DFT results

At the HSE06 level, monoclinic CsRb$_{3}$Tl$_{2}$Ag$_{2}$Te$_{4}$ in Pm, monoclinic shows an average nearest-neighbor distance at the 3-coordinate Ag site of 2.800 Å.